Simulation summary

[LAK on r²SCAN geometries] low-density amorphous InGaZnO4 (5.53 g/cm³), In atom (neighbours O at 2.07, 2.11, 2.15, 2.15 and 2.29 Å; H at 2.01 Å; nearest metal Ga at 3.00 Å; 2.01 Å from the defect) at an O vacancy holding one H (charge 0; as H on metal; the missing O was bonded to 2 In, 1 Ga and 1 Zn; nearest metals Zn at 1.6 Å, In at 2.1 Å, In at 2.7 Å, Ga at 3.2 Å and Zn at 3.5 Å) (remark: a learned potential made the glass; this form is never the stable one in HSE06): s-orbital spin population in the atom's PAW sphere = 0.010 electrons, spin-up minus spin-down p occupancy of the atom's PAW sphere = 0.015 electrons, d-orbital spin population in the atom's PAW sphere = 0.008 electrons
[DFT (r2SCAN)] amorphous Ga2O3, Ga atom (neighbours O at 1.83, 1.89, 1.91 and 1.96 Å; nearest metal Ga at 3.00 Å; 1.88 Å from the defect) at an O vacancy (charge +1; the missing O was bonded to 3 Ga; nearest metals Ga at 1.6 Å, Ga at 1.9 Å, Ga at 2.3 Å, Ga at 3.0 Å and Ga at 3.7 Å) (remark: a learned potential made the glass; this form is never the stable one in HSE06): s-orbital spin population in the atom's PAW sphere = 0.019 electrons, spin-up minus spin-down p occupancy of the atom's PAW sphere = 0.024 electrons, d-orbital spin population in the atom's PAW sphere = 0.012 electrons
[DFT (r2SCAN)] amorphous oxide of In and Ga in the atomic ratio 1:5, In atom (neighbours O at 2.11, 2.16, 2.18, 2.20, 2.33 and 2.40 Å; nearest metal Ga at 3.17 Å; 6.76 Å from the defect) at an O vacancy holding one H (charge 0; as H on metal; the missing O was bonded to 3 Ga; nearest metals Ga at 1.8 Å, Ga at 2.1 Å, Ga at 2.3 Å, Ga at 3.2 Å and Ga at 3.3 Å) (remark: a learned potential made the glass; it may ionize in a larger cell; this form is never the stable one in HSE06): s-orbital spin population in the atom's PAW sphere = 0.001 electrons, spin-up minus spin-down p occupancy of the atom's PAW sphere = 0.000 electrons, d-orbital spin population in the atom's PAW sphere = 0.000 electrons
[HSE06 on r²SCAN geometries] amorphous oxide with a metal composition of In:Ga:Zn = 2:1:2, O atom (neighbours Ga at 1.89 Å (which has 4 O), Zn at 1.97 Å (3 O), In at 2.24 Å (6 O), In at 2.50 Å (6 O); 3.17 Å from the defect) at an O vacancy (charge +1; the missing O was bonded to 2 In, 1 Ga and 1 Zn; nearest metals Zn at 1.9 Å, In at 2.2 Å, Ga at 2.4 Å, In at 2.6 Å and Zn at 3.1 Å) (remark: a learned potential made the glass; it may ionize in a larger cell; this form is never the stable one in HSE06): s-orbital spin population in the atom's PAW sphere = 0.007 electrons, spin-up minus spin-down p occupancy of the atom's PAW sphere = 0.024 electrons
[HSE06 on r²SCAN geometries] amorphous oxide of In and Ga in the atomic ratio 3:1, O atom (neighbours Ga at 1.89 Å (which has 3 O), In at 2.21 Å (5 O), In at 2.29 Å (6 O), In at 2.37 Å (6 O); 2.66 Å from the defect) at an O vacancy (charge +1; the missing O was bonded to 3 In and 1 Ga; nearest metals Ga at 1.9 Å, In at 2.1 Å, In at 2.4 Å, In at 2.5 Å and In at 3.7 Å) (remark: a learned potential made the glass; this form is never the stable one in HSE06): s-orbital spin population in the atom's PAW sphere = 0.007 electrons, spin-up minus spin-down p occupancy of the atom's PAW sphere = 0.055 electrons
[LAK on r²SCAN geometries] amorphous oxide with a metal composition of In:Ga:Zn = 5:1:6, O atom (neighbours Zn at 2.00 Å (which has 4 O), In at 2.11 Å (5 O), In at 2.17 Å (5 O), In at 2.26 Å (4 O); 2.55 Å from the defect) at an O vacancy holding one H (charge 0; as H on metal; the missing O was bonded to 2 In and 2 Zn; nearest metals In at 1.8 Å, In at 2.0 Å, In at 2.5 Å, Zn at 2.5 Å and Zn at 2.8 Å) (remark: a learned potential made the glass; it may ionize in a larger cell; this form is never the stable one in HSE06): s-orbital spin population in the atom's PAW sphere = 0.005 electrons, spin-up minus spin-down p occupancy of the atom's PAW sphere = 0.046 electrons
[HSE06 on r²SCAN geometries] amorphous oxide of In and Ga in the atomic ratio 1:1, Ga atom (neighbours O at 1.81, 1.82 and 1.87 Å; nearest metal Ga at 3.12 Å; 1.87 Å from the defect) at an O vacancy (charge +1; the missing O was bonded to 1 In and 2 Ga; nearest metals Ga at 1.8 Å, Ga at 1.9 Å, In at 2.3 Å, In at 3.5 Å and Ga at 3.6 Å) (remark: a learned potential made the glass; this form is never the stable one in HSE06): s-orbital spin population in the atom's PAW sphere = 0.028 electrons, spin-up minus spin-down p occupancy of the atom's PAW sphere = 0.051 electrons, d-orbital spin population in the atom's PAW sphere = 0.015 electrons
[LAK on r²SCAN geometries] amorphous In-Ga-Zn oxide (In:Ga:Zn = 2:1:3), O atom (neighbours Zn at 1.88 Å (which has 4 O), Zn at 1.93 Å (3 O), In at 2.13 Å (6 O); 2.49 Å from the defect) at interstitial H (charge 0; as H on metal; nearest metals Zn at 1.6 Å, Zn at 1.7 Å, Zn at 1.9 Å, Zn at 3.2 Å and Zn at 3.2 Å) (remark: a learned potential made the glass; the structure isn't a minimum in HSE06; this form is never the stable one in HSE06): s-orbital spin population in the atom's PAW sphere = 0.003 electrons, spin-up minus spin-down p occupancy of the atom's PAW sphere = 0.086 electrons
[LAK on r²SCAN geometries] amorphous oxide with a metal composition of In:Ga:Zn = 1:1:2, O atom (neighbours Ga at 1.87 Å (which has 4 O), Zn at 1.94 Å (4 O), In at 2.07 Å (3 O); 3.43 Å from the defect) at an O vacancy (charge +1; the missing O was bonded to 1 In, 1 Ga and 2 Zn; nearest metals In at 1.6 Å, Zn at 2.3 Å, Zn at 2.5 Å, Ga at 2.7 Å and Zn at 3.5 Å) (remark: a learned potential made the glass; this form is never the stable one in HSE06): s-orbital spin population in the atom's PAW sphere = 0.003 electrons, spin-up minus spin-down p occupancy of the atom's PAW sphere = 0.061 electrons
[DFT (r2SCAN)] amorphous oxide of Ga and Zn in the atomic ratio 1:1, Zn atom (neighbours O at 1.85, 1.97 and 1.97 Å; nearest metal Ga at 2.71 Å; 2.04 Å from the defect) at an O vacancy (charge +1; the missing O was bonded to 1 Ga and 2 Zn; nearest metals Ga at 1.7 Å, Zn at 2.0 Å, Zn at 2.1 Å, Zn at 2.9 Å and Zn at 3.8 Å) (remark: a learned potential made the glass; this form is never the stable one in HSE06): s-orbital spin population in the atom's PAW sphere = 0.007 electrons, spin-up minus spin-down p occupancy of the atom's PAW sphere = 0.015 electrons, d-orbital spin population in the atom's PAW sphere = 0.011 electrons
[DFT (r2SCAN)] amorphous oxide with a metal composition of In:Ga:Zn = 1:3:6, Zn atom (neighbours O at 1.88, 1.90, 1.96 and 2.11 Å; nearest metal Zn at 2.89 Å; 4.42 Å from the defect) at interstitial H (charge 0; as H on metal; nearest metals Zn at 1.7 Å, Zn at 1.7 Å, Zn at 2.8 Å, Zn at 3.0 Å and Zn at 3.1 Å) (remark: a learned potential made the glass; the structure isn't a minimum in HSE06; this form is never the stable one in HSE06): s-orbital spin population in the atom's PAW sphere = -0.006 electrons, spin-up minus spin-down p occupancy of the atom's PAW sphere = 0.006 electrons, d-orbital spin population in the atom's PAW sphere = 0.044 electrons
[DFT (r2SCAN)] amorphous oxide of Ga and Zn in the atomic ratio 1:2, Zn atom (neighbours O at 1.91, 1.95 and 2.00 Å; nearest metal Zn at 2.77 Å; 1.84 Å from the defect) at an O vacancy (charge +1; the missing O was bonded to 4 Zn; nearest metals Zn at 1.8 Å, Zn at 2.0 Å, Zn at 2.1 Å, Ga at 2.9 Å and Zn at 3.0 Å) (remark: a learned potential made the glass; this form is never the stable one in HSE06): s-orbital spin population in the atom's PAW sphere = 0.030 electrons, spin-up minus spin-down p occupancy of the atom's PAW sphere = 0.040 electrons, d-orbital spin population in the atom's PAW sphere = 0.011 electrons
[HSE06 on r²SCAN geometries] amorphous oxide of Ga and Zn in the atomic ratio 5:1, Ga atom (neighbours O at 1.79, 1.85, 1.85 and 2.13 Å; nearest metal Ga at 2.82 Å; 2.05 Å from the defect) at an O vacancy (charge +1; the missing O was bonded to 2 Ga and 2 Zn; nearest metals Ga at 2.0 Å, Ga at 2.1 Å, Zn at 2.5 Å, Zn at 2.7 Å and Ga at 3.1 Å) (remark: a learned potential made the glass; this form is never the stable one in HSE06): s-orbital spin population in the atom's PAW sphere = 0.005 electrons, spin-up minus spin-down p occupancy of the atom's PAW sphere = 0.003 electrons, d-orbital spin population in the atom's PAW sphere = 0.001 electrons
[LAK on r²SCAN geometries] amorphous In-Zn oxide (In:Zn = 1:2), In atom (neighbours O at 2.07, 2.08, 2.11, 2.16 and 2.16 Å; nearest metal Zn at 3.03 Å; 4.54 Å from the defect) at interstitial H (charge 0; as H on metal; nearest metals Zn at 1.7 Å, Zn at 1.8 Å, Zn at 2.9 Å, In at 3.1 Å and Zn at 3.2 Å) (remark: a learned potential made the glass; this form is never the stable one in HSE06): s-orbital spin population in the atom's PAW sphere = -0.001 electrons, spin-up minus spin-down p occupancy of the atom's PAW sphere = 0.000 electrons, d-orbital spin population in the atom's PAW sphere = 0.002 electrons
[LAK on r²SCAN geometries] amorphous In-Ga-Zn oxide (In:Ga:Zn = 1:1:4), In atom (neighbours O at 2.10, 2.11, 2.12, 2.16 and 2.20 Å; nearest metal Zn at 3.03 Å; 5.16 Å from the defect) at an O vacancy (charge +1; the missing O was bonded to 1 In, 1 Ga and 2 Zn; nearest metals Ga at 1.8 Å, Zn at 2.0 Å, In at 2.5 Å, Zn at 2.6 Å and Ga at 3.2 Å) (remark: a learned potential made the glass; this form is never the stable one in HSE06): s-orbital spin population in the atom's PAW sphere = 0.001 electrons, spin-up minus spin-down p occupancy of the atom's PAW sphere = 0.001 electrons, d-orbital spin population in the atom's PAW sphere = 0.001 electrons
[LAK on r²SCAN geometries] amorphous oxide of In and Zn in the atomic ratio 1:3, Zn atom (neighbours O at 1.89, 1.99, 2.06 and 2.09 Å; nearest metal In at 2.99 Å; 3.25 Å from the defect) at an O vacancy holding two H (charge +1; as two H on metals; the missing O was bonded to 2 In and 2 Zn; nearest metals Zn at 1.8 Å, Zn at 2.4 Å, In at 2.5 Å, In at 2.6 Å and Zn at 2.7 Å) (remark: a learned potential made the glass; the structure isn't a minimum in HSE06; this form is never the stable one in HSE06): s-orbital spin population in the atom's PAW sphere = -0.002 electrons, spin-up minus spin-down p occupancy of the atom's PAW sphere = -0.002 electrons, d-orbital spin population in the atom's PAW sphere = 0.004 electrons
[DFT (r2SCAN)] amorphous oxide with a metal composition of In:Ga:Zn = 2:1:1, In atom (neighbours O at 2.13, 2.16, 2.16, 2.19, 2.22 and 2.27 Å; nearest metal In at 3.08 Å; 3.82 Å from the defect) at an O vacancy (charge +1; the missing O was bonded to 2 In and 2 Zn; nearest metals Zn at 2.2 Å, In at 2.2 Å, In at 2.3 Å, Zn at 2.5 Å and Zn at 3.5 Å) (remark: a learned potential made the glass; it may ionize in a larger cell; this form is never the stable one in HSE06): s-orbital spin population in the atom's PAW sphere = 0.003 electrons, spin-up minus spin-down p occupancy of the atom's PAW sphere = 0.000 electrons, d-orbital spin population in the atom's PAW sphere = 0.000 electrons
[DFT (r2SCAN)] amorphous oxide with a metal composition of In:Ga:Zn = 2:3:1, In atom (neighbours O at 2.06, 2.08, 2.10 and 2.16 Å; nearest metal Ga at 3.19 Å; 4.06 Å from the defect) at an O vacancy (charge +1; the missing O was bonded to 1 In, 1 Ga and 1 Zn; nearest metals Ga at 1.7 Å, Zn at 2.0 Å, In at 2.1 Å, In at 3.2 Å and Zn at 3.5 Å) (remark: a learned potential made the glass; this form is never the stable one in HSE06): s-orbital spin population in the atom's PAW sphere = 0.008 electrons, spin-up minus spin-down p occupancy of the atom's PAW sphere = 0.003 electrons, d-orbital spin population in the atom's PAW sphere = 0.000 electrons
[LAK on r²SCAN geometries] amorphous oxide with a metal composition of In:Ga:Zn = 1:4:1, O atom (neighbours Ga at 1.81 Å (which has 3 O), Ga at 2.09 Å (5 O), In at 2.09 Å (5 O); 3.63 Å from the defect) at interstitial H (charge 0; as a hydroxyl; nearest metals Ga at 2.1 Å, Ga at 2.4 Å, Zn at 2.4 Å, Ga at 2.6 Å and Ga at 3.3 Å) (remark: a learned potential made the glass; it may ionize in a larger cell; this form is never the stable one in HSE06): s-orbital spin population in the atom's PAW sphere = 0.006 electrons, spin-up minus spin-down p occupancy of the atom's PAW sphere = 0.079 electrons
[LAK on r²SCAN geometries] amorphous oxide of In and Zn in the atomic ratio 1:5, Zn atom (neighbours O at 1.93, 1.98, 2.01 and 2.11 Å; H at 1.67 Å; nearest metal In at 2.95 Å; 1.67 Å from the defect) at interstitial H (charge 0; as H on metal; nearest metals Zn at 1.7 Å, Zn at 1.7 Å, Zn at 2.4 Å, Zn at 2.5 Å and Zn at 2.9 Å) (remark: a learned potential made the glass; the structure isn't a minimum in HSE06; this form is never the stable one in HSE06): s-orbital spin population in the atom's PAW sphere = -0.010 electrons, spin-up minus spin-down p occupancy of the atom's PAW sphere = 0.000 electrons, d-orbital spin population in the atom's PAW sphere = 0.086 electrons
[LAK on r²SCAN geometries] amorphous oxide with a metal composition of In:Ga:Zn = 3:1:1, O atom (neighbours Zn at 1.99 Å (which has 4 O), Zn at 2.08 Å (5 O), In at 2.17 Å (5 O), Zn at 2.22 Å (4 O); H at 1.99 Å; 1.99 Å from the defect) with the most spin in its sphere at interstitial H (charge 0; as H on metal; nearest metals In at 1.9 Å, Ga at 2.0 Å, Zn at 2.4 Å, In at 3.5 Å and Zn at 3.6 Å) (remark: a learned potential made the glass; the structure isn't a minimum in HSE06; this form is never the stable one in HSE06): s-orbital spin population in the atom's PAW sphere = 0.010 electrons, spin-up minus spin-down p occupancy of the atom's PAW sphere = 0.329 electrons
[LAK on r²SCAN geometries] amorphous oxide with a metal composition of In:Ga:Zn = 3:2:1, In atom (neighbours O at 2.07, 2.09, 2.14, 2.14 and 2.23 Å; nearest metal Ga at 3.11 Å; 4.77 Å from the defect) at an O vacancy (charge +1; the missing O was bonded to 1 In, 1 Ga and 2 Zn; nearest metals Ga at 1.9 Å, Zn at 2.2 Å, Zn at 2.2 Å, In at 2.4 Å and In at 3.5 Å) (remark: a learned potential made the glass; it may ionize in a larger cell; this form is never the stable one in HSE06): s-orbital spin population in the atom's PAW sphere = 0.003 electrons, spin-up minus spin-down p occupancy of the atom's PAW sphere = 0.003 electrons, d-orbital spin population in the atom's PAW sphere = 0.002 electrons